First-principles data

Within transition-state theory on rev-vdW-DF2//r2SCAN+rVV10, TiCl4 adsorbed on a full inhibitor layer of acetic acid (bound by AcOH → C2H3O2* + ½ H2; 7.6 per nm²) on bare Ru(0001) (1.57 nm² cell) (remark: not checked against measurements; the adsorbed precursor is ionized, so this holds only at about one per cell; with estimated vibrations) is found to have a molecular desorption activation energy from the local Arrhenius slope at 250 °C of 0.51 eV, a log10 of the rate constant for non-dissociative desorption in s⁻¹ at 150 °C of 10.1, a log10 of the rate constant for non-dissociative desorption in s⁻¹ at 250 °C of 11.3 and a log10 of the rate constant for non-dissociative desorption in s⁻¹ at 350 °C of 12.0.

gaseous c-C5F8 (name: octafluorocyclopentene) was studied in binary-encounter-Bethe (BEB) theory on Hartree-Fock orbitals with an ωB97M-V threshold (remark: not checked against measurements), where its electron kinetic energy at the ionisation cross-section peak (E_peak) equals 122 eV.

Within HSE06 on r2SCAN geometries, a Zn atom (bonded to 5 O at 1.95 to 2.18 Å) in glassy InGaZnO4 (quenched, defect-free, sample ID 4) (remark: such values missed their lab check; a learned potential made the glass) is found to have a ⁶⁷Zn quadrupole coupling C_Q (eQV_zz/h) of -16.9 MHz.

Within ωB97M-V//ωB97X-D3(BJ), the gas-phase ion-pair formation e⁻ + AlH2(NHtBu) → AlH(NHtBu)⁺ + H⁻ + e⁻ (remark: not checked against measurements) is found to have a thermochemical threshold Eth(0 K) of 8.99 eV.

Within ωB97M-V/SMD//B3LYP-D4, the third intermediate in the aqueous cleavage of the Si-N bond of Si(NHSiH3)2F-NHSiH3 (a cluster model of silicon nitride) by acid hydrolysis with H3O⁺ (3 further explicit waters, etchant at 1 mol/L, associative path; at this point: adduct) is found to have a WBI(Si–N_leaving) of 0.44, an IAO charge on the central Si atom of 1.81 e, a leaving-nitrogen IAO charge of -0.94 e and a Wiberg bond order of the new Si–O bond of 0.74.

Within PBEsol on r2SCAN+rVV10 cells, phosphosilicate glass with one P to eight Si (remark: the glass is a bond-switching model) is found to have a computed tail-to-tail band gap of 5.30 eV.

the gas-phase reaction SiH3(CH2tBu) → SiH2 + neopentane was studied in PBE0-D3(BJ), where its magnitude of the imaginary frequency at the transition state equals 1186 1/cm, its breaking Si-H bond length in the transition state equals 1.501 Å, its breaking Si-C bond length in the transition state equals 2.266 Å and its forming C-H bond length in the transition state equals 1.575 Å.

Within HISS, nitrogen incorporated in place of oxygen in an amorphous oxide of In, Ga and Zn in the atomic ratio 10:1:1 (O site, originally CN = 3 with r(O–Ga) = 1.84, 1.86 Å and r(O–Zn) = 1.94 Å) (remark: a learned potential made the glass; not checked against measurements, and a related check on crystals missed; one site in one model; includes a lasting rearrangement of the glass) is found to have a (1+/1-) charge transition level below the CBM of 0.40 eV and a (1+/1-) charge transition level above the VBM of 2.60 eV.

Within PBE0-D3(BJ)//ωB97X-D3(BJ), C4F10 → C2F5 + C2F5 (gas phase) (parent molecule: decafluorobutane) (remark: not checked against measurements) is found to have a bond strength (BDE, 0 K) of 3.42 eV.

bismuth at the coincidence-lattice interface of copper (111) with the oxygen-terminated (0001) face of α-phase Al2O3 (one impurity atom per 0.72 nm², near-coincidence match of 13:4 surface cells, in-plane rotation 13.9°, misfit accommodated by straining Al2O3 -4.2% and -4.2%) was studied in RPBE (remark: the same calculation in r2SCAN missed its lab check; an idealized interface, with no sites tried inside the Al2O3; the host has moments that may be an artifact; the fracture surfaces are metastable; the conductor would break within itself first; the bare oxygen-rich face may have a lower form), where its change in Griffith work of interfacial separation per solute atom (Rice-Wang, negative if embrittling), solute on the copper fracture surface equals -0.86 eV.

Ti-O bond scission by aqueous HF2⁻ in Ti(OH)3-OSi(OH)3 (a model cluster for Ti silicate) (alternative path (not the lowest found) with the incoming ligand adding to the metal first, 3 extra explicit waters, 1 M etchant) was studied in r2SCAN-D4/SMD//B3LYP-D4 (remark: this method missed its lab check; the metal has fewer neighbors than in many solids, so may react far more easily than its film; the metal may hold too few waters; ωB97M-V's barriers on metals are below measured ones; forms with a further bridge, which can be much lower, were left out), where its largest free energy barrier at 25 °C measured from the reactants or any preceding minimum equals 55.4 kJ/mol.

The initial uptake of tricarbonyl(trimethylenemethane)ruthenium with no inhibitor on Mo(110) (clean) vs. a-SiO2 (4.1 OH nm⁻²) (P_prec = 10 Pa) was studied in transition-state theory on r2SCAN+rVV10 (no better than guessing on published processes) (remark: this method missed its lab check on sticking probabilities; first steps on ideal surfaces, not a film's selectivity; one patch of a glass that a learned potential made; the limits are for a further step that takes 1 s or no time; the reference surface relaxed to a lower form; the slab has a lower form; this approach missed its lab check on selectivity; uptake on Mo(110) may be too high), where its lower bound on the orders of magnitude by which uptake is faster on Mo(110) than on SiO2 at 250 °C equals 7.3, its lower bound on the orders of magnitude by which uptake is faster on Mo(110) than on SiO2 at 350 °C equals 7.0, its upper limit of the log10 uptake-rate ratio Mo(110)/SiO2 at 250 °C equals 8.8 and its upper limit of the log10 uptake-rate ratio Mo(110)/SiO2 at 350 °C equals 10.3.

Within r2SCAN-D4//ωB97X-D3(BJ), the gas-phase dissociation Se(vinyl)Cl → SeCl + C2H3 (remark: not checked against measurements) is found to have a bond strength (BDE, 0 K) of 2.90 eV.

the reaction MoO(PhMe)* → MoO* + PhMe* on Mo(110) was studied in optB88-vdW//rev-vdW-DF2 (remark: this method puts whole depositions too far uphill), where its reaction energy E_rxn, non-interacting separate adsorbates equals 0.24 eV.

Within B2GP-PLYP-D3(BJ)//ωB97X-D3(BJ), the CFBrI⁻ + I dissociation channel of electron attachment to an isolated CFBrI2 molecule (remark: not checked against measurements) is found to have a thermochemical threshold Eth(0 K) of -0.50 eV.

γ-TiAl(110) (Al termination) with a C6H6 adlayer (surface cell area 1.37 nm²) was studied in r2SCAN+rVV10//rev-vdW-DF2 (remark: not checked against measurements; at best metastable in rev-vdW-DF2; a forced packing, past saturation; the slab's lower magnetic state isn't used), where its E_ads per adsorbate at 4.4 nm⁻² (average, negative = bound) equals 1.26 eV.

Within r2SCAN-D4//ωB97X-D3(BJ), the gas-phase dissociative electron attachment e⁻ + ZrMe4 → ZrMe3⁻ + CH3 (remark: not checked against measurements) is found to have a thermochemical threshold Eth(0 K) of 2.64 eV.

Within RPBE + Boltzmann transport, BaAg5 (P6/mmm) (remark: the same calculation in r2SCAN missed its lab check) is found to have a ρph along the a axis at 373 K of 43.4 uOhm cm, a ρc(373 K), phonon-limited of 14.1 uOhm cm and a directionally averaged electron-phonon resistivity at 373 K of 25.6 uOhm cm.

The Lomer dislocation in AlP (F-43m) (Burgers vector 1/2⟨110⟩, line along ⟨110⟩, glide plane (001), core structure: 5/7 ring, dipole array with cores 19 Å apart) was studied in DFT-r2SCAN (remark: not checked against measurements; the crystal between the cell's cores is strongly sheared), where its minimum bond angle at the P core equals 93 deg, its maximum bond angle at the P core equals 128 deg, its (ΔV/V_bulk)_min of the atomic Voronoi cells at the P core equals -10.6 % and its maximum Voronoi volumetric strain of an atom at the P core, relative to bulk equals 16.0 %.

Within DFT-PBEsol, the band of the symmetric N-H stretch of hydrogen-bonded NH2 bonded to Si (one mode per cell) at the reacting site before the step N-MoF5* + NH3 → N-MoF4(NH2)* + HF (earlier: MoF6 binds at N-H and loses F as HF; one surface proton had also moved) on β-Si3N4(0001) with 6.0 NH2 and 6.0 NH per nm² (1.5 nm² cell) (remark: such values missed their lab check in r2SCAN+rVV10) is found to have a harm. freq. of 3346 1/cm.

Within HSE06-D3//r2SCAN+rVV10, atomic O adsorbed on GaAs(100)-(2×2), ending in As dimers with one H each (0.78/nm² coverage) (remark: not checked against measurements; at best metastable, as a reacted form is lower in r2SCAN+rVV10; a bond of the surface opens) is found to have an E_slab+ads − E_slab − E_ads,free of -4.49 eV and an adsorption energy E_ads, with ½ E(O2) as the adsorbate reference of -1.77 eV.

the gas-phase reaction PdCl2(cod) → PdCl(cod) + Cl (cod: 1,5-cyclooctadiene) was studied in ωB97M-V//PBE0-D3(BJ) (remark: not checked against measurements), where its bond dissociation energy at 298 K (as an enthalpy) equals 277.7 kJ/mol, its reaction Gibbs free energy at 298 K and 1 bar equals 231 kJ/mol, its reaction Gibbs free energy at 500 K and 1 bar equals 200 kJ/mol and its reaction Gibbs free energy at 700 K and 1 bar equals 169 kJ/mol.

the gas-phase unimolecular decomposition of the Fe(CO)2(NO)2 cation to the Fe(CO)(NO)2 cation and neutral CO was studied in ωB97M-V//ωB97X-D3(BJ) (remark: not checked against measurements; spin-contaminated), where its 0 K dissociation energy equals 0.99 eV.

Within r2SCAN+rVV10, an Ag(111) substrate with a pseudomorphic Nb coating (3 ML) is found to have an electron work function of 4.80 eV, a shortest interfacial bond length to substrate Ag of 2.94 Å, a QTAIM (Bader) charge per atom of the first layer of 0.21 e, an absolute value of the Hirshfeld-projected spin moment per atom, top layer of 0.00 μ_B and an εd − EF (top layer) of 0.89 eV.

Off-center H on the Si site in TiSi2 (Cmcm) (Wyckoff 4c site of Si, shortest interatomic distance 2.38 Å (to Si)) was studied in PBEsol + defect scattering theory (remark: not checked against measurements), where its orientationally averaged specific residual resistivity (dilute limit) equals 25.5 μΩ cm per at.%.

electron-impact ion-pair formation from gas-phase COCl2 giving ClCO⁺ and Cl⁻ was studied in B2GP-PLYP-D3(BJ)//ωB97X-D3(BJ) (remark: not checked against measurements), where its thermochemical threshold Eth(0 K) equals 7.96 eV.

F substituting for O in corundum-type Ga2O3 (direction-averaged, defect charge +1, carrier-phonon scattering not included) was studied in PBEsol (partly with r2SCAN force constants) + T-matrix and Boltzmann transport (remark: the same calculation in r2SCAN missed its lab check on dopants that give free carriers; the defect's scattering is probably a little low), where its critical defect concentration for a 10% drop in κL at 300 K equals 3.8e+20 cm⁻³.

A Zn atom (neighbours O at 1.91, 1.98 and 2.11 Å; nearest metal Ga at 3.05 Å; 2.01 Å from the defect) at an O vacancy (charge +1; the missing O was bonded to 1 Ga and 2 Zn; nearest metals Ga at 1.7 Å, Zn at 2.0 Å, Zn at 2.3 Å, Ga at 3.2 Å and Ga at 3.5 Å) in amorphous Ga-Zn oxide (Ga:Zn = 1:2) was studied in DFT-r2SCAN (remark: a learned potential made the glass; this form is never the stable one in HSE06), where its s-like net spin within the atom's PAW radius equals 0.027 electrons, its p contribution to the atom's net spin in its projector augmented-wave (PAW) sphere equals 0.027 electrons and its d contribution to the atomic spin moment inside the PAW sphere equals 0.009 electrons.

A C atom (bonded to H and 2 O) of intact adsorbed HCOOH on bare Co(0001) (coverage 1.19 per nm²) was studied in r2SCAN+rVV10, where its interatomic distance between bonded C and H atoms equals 1.09 Å, its smallest bonded C–O distance equals 1.23 Å, its max. C-O bond distance equals 1.30 Å and its vertical offset Δz from the highest non-H atom of the pre-adsorption surface equals 3.1 Å.

a 6-atom Al cluster on bare InP(110) was studied in r2SCAN+rVV10 (remark: this method missed its lab check; reactions weren't searched for, so a lower one may exist), where its energy of a surface-bond-breaking form relative to the ground-state intact form equals -0.28 eV.

Within PBE0-D3(BJ), the gas-phase reaction ReBr4 → ReBr3 + Br (remark: a ground state's spin is unsure) is found to have a bond dissociation energy at 298 K (as an enthalpy) of 259.4 kJ/mol and a reaction entropy at 298 K and 1 bar of 141 J/(mol K).

Within r2SCAN-D4//ωB97X-D3(BJ), dissociative electron attachment to gas-phase TaH2Cl2 yielding H⁻ and TaHCl2 (remark: not checked against measurements) is found to have a thermochemical threshold Eth(0 K) of 2.26 eV.